First-principles data

BaCaS2 in R-3m
functional: PET-OMAD-S (machine-learned potential)
remark: without LO-TO splitting
highest zone-center phonon frequency: 243 cm⁻¹

RbAuICl in Cm, same cell size and shape as KAuICl
functional: r2SCAN
remark: without LO-TO splitting
highest zone-center phonon frequency: 319 cm⁻¹